r2SCAN+rVV10 predicts that a free-standing (001) film of 12 cation layers cut from polar orthorhombic (Pca21) HfO2 (polar axis c, with 1 × (F⁻ added on the positive face and O replaced by F on the negative face) per 26 Å² cell) (remark: not checked against measurements) has a cation interlayer distance d_7,8, counted from the positive polar face of 2.516 angstrom, a cation interlayer distance d_8,9, counted from the positive polar face of 2.517 angstrom, a cation interlayer distance d_9,10, counted from the positive polar face of 2.514 angstrom, a cation interlayer distance d_10,11, counted from the positive polar face of 2.531 angstrom and a cation interlayer distance d_11,12, counted from the positive polar face of 2.494 angstrom.
r2SCAN+rVV10 gives a slab model of the orthorhombic Pca21 Hf0.5Zr0.5O2 (011) surface (free-standing, 8 cation layers) ([001] polar axis, alternating Hf/Zr cation planes, F⁻ adsorption on the positive face and F-for-O substitution on the negative face, 1 of each per 75 Å² (1×2) cell) (remark: not checked against measurements) a cation interlayer distance d_7,8, counted from the positive polar face of 1.540 angstrom.
r2SCAN+rVV10 predicts that a free-standing (011) film of 8 cation layers cut from antipolar orthorhombic (Pbca) ZrO2 (indexed on a 10.1 × 5.3 × 5.1 Å cell, with 3 H2O taken up on each face per 74 Å² cell) (remark: not checked against measurements; sensitive to the arrangement of H) has a distance between cation planes 7 and 8, counting from the side with the higher vacuum potential of 1.754 angstrom.